## hexagonal NbN (P-6m2), lanthanum diffusion via vacancies, on Nb's site, paired with a vacancy of Nb
PBEsol on r2SCAN geometries results
remark: the same calculation in r2SCAN missed its lab check
activation energy of diffusion at a fixed vacancy concentration: 2.02 eV

## amorphous indium-zinc oxide (5:1 In:Zn), In atom (bonded to 6 O at 2.11 to 2.24 Å), defect-free, quenched sample 7
r2SCAN with semicore states results
remark: such values missed their lab check, which had only other elements; a learned potential made the glass
quadrupole coupling C_Q of ¹¹⁵In: 132 MHz

## the reaction Ni(PF3)4* → Ni(PF3)3* + PF3* on Ni/Si-terminated NiSi(111) precovered with 2.6 N(CH3)2 per nm², 1.54 nm² cell
RPBE//rev-vdW-DF2 results
remark: no saddle was found on the path
energy of the proposed path's top relative to the gas-phase reactant: 1.94 eV

## amorphous In-Ga oxide (In:Ga = 1:2), O atom (bonded to 1 In and 3 Ga; 3.24 Å from the defect) at an O vacancy (charge 0; the missing O was bonded to 1 In and 2 Ga; nearest metals Ga at 1.2 Å, In at 2.2 Å, Ga at 2.6 Å, Ga at 2.8 Å and Ga at 3.5 Å)
r²SCAN results
remark: not checked against measurements; a learned potential made the glass; with the core hole its sign may differ
initial-state O 1s binding-energy shift (relative to its element's mean in the defect-free film): 0.26 eV
initial-state O 1s binding-energy shift (relative to the same atom without the defect): -0.32 eV

## galena (PbS) (Fm-3m), carbon interstitial (C(i))
r2SCAN+rVV10 results
remark: the spin is unsure; a lower state may be missing
unpaired electrons (charge +4): 0.0
unpaired electrons (charge +1): 1
unpaired electrons (charge -1): 1
local moment on the C atom (charge +1, in its PAW sphere): 0.25 μB
local moment on the C atom (charge -1, in its PAW sphere): 0.20 μB

## Ti3AlC(001)/m-HfO2(001)/Ti3AlC(001) stack, O atom (bonded to 1 Al at 2.01 Å, 1 Ti at 2.03 Å and 2 Hf at 2.09 to 2.12 Å; 2.4 Å from the defect's centre; 1.5 Å into the monoclinic HfO2(001) from the electrode's outer plane) at interstitial H (1.8 Å into the monoclinic HfO2(001) from the electrode's outer plane) in a stack
r2SCAN ΔSCF results
remark: atoms' shifts narrowly missed their lab check; one small model of the interface; the stack's own moments are left out; the shift's zero is unsure by a few tenths of an eV
core-level O 1s binding-energy shift (relative to the mean line 3 to 5.5 Å from the metal in the monoclinic HfO2(001) without the defect): -0.44 eV

## intermediate of the gas-phase ligand exchange Ni(CH2CHCH2)2 + SiH3N(CH3)2 → Ni(CH2CHCH2)(N(CH3)2) + SiH3CH2CHCH2, singlet, with both the old and the new bonds
ωB97M-V//ωB97X-D3(BJ) results
remark: not checked against measurements
enthalpy at 298 K relative to the separated reactants: 56.5 kJ/mol

## molybdenum interstitial in amorphous GeSe, mean over cells' lowest sites
r²SCAN results
remark: not checked against measurements; a learned potential made the glass; charge or spin leaves the guest in some cells; inside a band
transition level above valence band (+5/+4): -0.23 eV
transition level above valence band (+4/+3): -0.16 eV